Calculated properties

Ti2AlN in No. 194, vacancy-mediated migration of gallium, substitutional on the Al site, paired with V_Al / PBEsol on r2SCAN geometries (remark: the same calculation in r2SCAN missed its lab check; diffusion in real samples may be far faster) / activation energy of diffusion with equilibrium vacancies (against bulk Al): 3.87 eV
Si dangling bond back-bonded to three Si atoms near the HfSiO4/Si(001) interface, 0.6 Å into the Si from interface 1, the upper (001) face of Si against HfSiO4, total charge 0, reaction: Si-H + H′2 → Si-H′ + HH′ / RPBE (remark: one path at one site in one model; the same calculation in HSE06 missed its lab check) / energy of the initial state relative to the neutral passivated site alone and H2 in the gas: 0.47 eV / energy of the transition state relative to the neutral passivated site alone and H2 in the gas: 1.93 eV / energy of the final state relative to the neutral passivated site alone and H2 in the gas: 0.47 eV
lone Ti adatom at a square-microfaceted A step on Re(0001) / transition-state theory on PBEsol with r2SCAN+rVV10's prefactor (remark: the same calculation in r2SCAN+rVV10 missed its lab check on barriers) / rate per path of descending the step by a hop (25 °C): 3.5 s⁻¹ / rate per path of descending the step by a hop (100 °C): 870 s⁻¹ / rate per path of descending the step by a hop (250 °C): 470000 s⁻¹ / rate per path of descending the step by a hop (400 °C): 1.5e+07 s⁻¹
the reaction RhCp(CO)2* → Rh(cyclo[CCHCHCHCH])(CO)2* + H* on Rh(111) precovered with 7.6 CO per nm², 1.57 nm² cell / rev-vdW-DF2 / C-H distance in the transition state (breaking bond): 1.64 Å / magnitude of the transition state's imaginary frequency (rigid slab): 625 cm-1 / net Bader charge on the adsorbate in the transition state: 0.09 e / zero-point correction to the forward barrier: -0.17 eV
otherwise Cl-covered Ge(001)-2×1, reaction GeH2(g) → GeH2* (addition to dangling bonds; the Ge atom bridges the two sites) at the two atoms of one dimer (bare Ge and bare Ge), 2.56 nm² cell / HSE06-D3(BJ)//r2SCAN+rVV10 (remark: not checked against measurements) / reaction energy (from the separated reactants to the product): -2.75 eV
α-Al2O3(1-102) covered by 8.2 terminal F and 8.2 bridging F atoms per nm², etch step *AlF + *O + HF(g) + HF(g) → *AlF-F + *O-H + HF(g), where F is shared with Al (HF splitting its H-F bond over AlF and O, with a second HF as the proton's relay), at a site with one Al that starts bonded to O at 1.83, O at 1.85, O at 1.88, O at 1.94, O at 2.00 and F at 1.93 Å, 1.22 nm² cell / HSE06-D3(BJ)//r2SCAN+rVV10 (remark: not checked against measurements; other bonds change too; the product isn't quite the equation's; the surface is metastable, as it has a lower form) / reaction energy (from the separated reactants to the separated products): -0.93 eV / reaction energy (from the separated reactants to the adsorbed products, before desorption): -1.82 eV / desorption energy of the gaseous product: 0.89 eV
rhombohedral lanthanum aluminate, magnesium-for-aluminum substitution, total spin moment of 3 μB in the +2 charge state and 2 μB in the +1 charge state / DD-r2SCAN / transition level above valence band (+2/+1): 0.52 eV / transition level below conduction band (+2/+1): 5.73 eV
amorphous oxide with a metal composition of In:Ga:Zn = 2:1:3, O atom (bonded to 1 In and 3 Zn; 3.29 Å from the defect) at an O vacancy holding one H (charge +1; as H on metal; the missing O was bonded to 1 In, 1 Ga and 2 Zn; nearest metals Zn at 1.8 Å, Zn at 1.9 Å, In at 2.2 Å, Ga at 2.3 Å and Zn at 3.4 Å) / DFT-r2SCAN (remark: such values missed their lab check; a learned potential made the glass) / quadrupole coupling C_Q of ¹⁷O: -3.20 MHz / field-gradient asymmetry η: 0.27
4H-silicon carbide, chlorine-for-carbon substitution paired with a nitrogen-for-carbon substitution, 4H polytype, charge +1, spin 1/2, on the hexagonal site of C and the hexagonal site of C, about C1 symmetry, nucleus: C with 4 Si at 1.83 to 1.90 Å, 1.83 Å from the atom with the most spin / DFT-HSE06 / isotropic ¹³C hyperfine coupling a: 26.6 MHz / axial ¹³C hyperfine coupling b (A∥ = a + 2b): 2.17 MHz / net spin on the atom (in its Voronoi cell): 0.030 electrons / net s spin on the atom (in its PAW sphere): 0.004 electrons / net p spin on the atom (in its PAW sphere): 0.006 electrons
ScF3(100) at its sixfold site, reaction Sc* + F* + SiI4(g) → ScI* + SiFI3(g) at a top Sc atom (originally bonded to 6 F), 1.62 nm² cell / HSE06-D3(BJ)//r2SCAN+rVV10 (remark: not checked against measurements) / reaction energy of the ligand's uptake: -0.30 eV
monoclinic zirconia, cobalt-for-zirconium substitution, charge 0, spin 5/2, about C1 symmetry, nucleus: O with 1 Co at 1.84 Å and 2 Zr at 2.11 to 2.18 Å, 1.84 Å from the atom with the most spin / r2SCAN on HSE06 geometries / quadrupole coupling eQVzz/h of ¹⁷O: -1.38 MHz / net spin on the atom (in its Voronoi cell): 0.362 electrons
monoclinic hafnium oxide in No. 14, tungsten-for-hafnium substitution paired with a hydrogen interstitial defect, spin magnetic moments of 2 and 1 μB in charge states +1 and 0, respectively, metastable in charge state +1 / HISS (remark: one vibration describes it poorly; the host also self-traps holes; such values missed their lab check) / emission width at 0 K (hole capture at charge 0): 0.55 eV
short-circuited TiC(111)/Pca2_1-Hf0.5Zr0.5O2(001)/TiC(111) heterostructure with each electrode terminated by its Ti plane, d = 8 cation planes, ordered cation sublattice, B1-phase TiC strained to be commensurate with the film, one domain, abrupt junctions, P referred to the cubic fluorite parent phase / TASK on r2SCAN+rVV10 geometries (remark: not checked against measurements; the film became distorted at an interface) / out-of-plane electric field in the film (negative if it opposes the polarization): -3.5 MV/cm
amorphous oxide with a metal composition of In:Ga:Zn = 1:1:2, O atom (neighbours Ga at 1.88 Å (which has 4 O), Zn at 2.06 Å (4 O), In at 2.15 Å (6 O), In at 2.44 Å (6 O)), pristine structure from quench run 5, 1 eV line broadening, absolute energy scale set by the measured peak of ZnO / LAK with a full core hole on r2SCAN geometries (remark: not checked against measurements; a learned potential made the glass) / peak cross-section of the O K-edge absorption (1st of 2 peaks): 1.24 Mb / peak cross-section of the O K-edge absorption (2nd of 2 peaks): 0.85 Mb
H2O2 + Sn(OH)3(OSnF2(OH)) → SnF2(OH)(OOH) + Sn(OH)4 (in water), 1 mol dm⁻³ in pure water, undissociated forms, no explicit solvent / DLPNO-CCSD(T)/CBS//B3LYP-D4 plus ωB97M-V/SMD solvation (remark: checked against only a few measurements) / Gibbs energy of reaction at 25 °C: 19.5 kJ/mol
the aqueous oxidation of the Si-Si bond of SiF3-SiH3 (a cluster model of silicon) by ClO⁻, 3 further explicit waters, etchant at 1 mol/L, an alternative to the lowest path found, multistep oxidation / ωB97M-V/SMD//B3LYP-D4 (remark: this method missed its lab check; rough, as a constrained structure stands in for a saddle; only the oxidant's O transfer was searched, and its Cl transfer may be much faster) / Gibbs energy barrier at 25 °C (largest rise from the reactants or any minimum reached first): 61.1 kJ/mol